First-principles data

* tetragonal CrFeZn₂ (space group P4mm, tetragonal): r2SCAN nearest-neighbour Cr–Cr distance 2.57 Å, nearest-neighbour Fe–Fe distance 2.57 Å, nearest-neighbour Zn–Zn distance 2.57 Å
* MgV2Ni9 (space group P4/mmm): r2SCAN unscreened free-electron (Drude) plasma energy 1.98 eV, smallest principal value of unscreened ħω_p 1.70 eV, lowest plasmon frequency 11.31 eV, Q_LSP (−ε′/ε″) at 633 nm 0.23, solar-weighted absorptance of an optically thick sample 32 %, T_lum (film thickness 10 nm) 10 %
* rhombohedral CrNb₃(PO₄)₆ (space group R3, rhombohedral): r2SCAN+U cell volume per atom 14.0 Å3/atom
* tetragonal Ca₂Au₄InGa₃ (space group P-4m2, tetragonal): r2SCAN size of the In NMR quadrupolar coupling CQ 115 MHz, highest-frequency In NQR line 19.2 MHz
* tetragonal CaFeSnF₆ (space group P4₂nm, tetragonal): r2SCAN+U effective mass of conduction electrons within the a–b plane 1.2 m₀, me* along c 2.6 m₀
* dolomite-type MgCd(CO3)2 (space group R-3): r2SCAN computed lowest direct bandgap 5.29 eV
* orthorhombic La₈In₃Ga (space group Cmc2₁, orthorhombic): r2SCAN average QTAIM atomic volume of La 28.7 Å3, average QTAIM atomic volume of In 40.6 Å3, average QTAIM atomic volume of Ga 35.0 Å3
* rhombohedral chromic sulfide (Cr₂S₃) (space group R-3c, rhombohedral): HSE06 computed bandgap 1.48 eV; vs experiment: Cr2S3 (phase not stated): band gap 0.9 eV (n-type)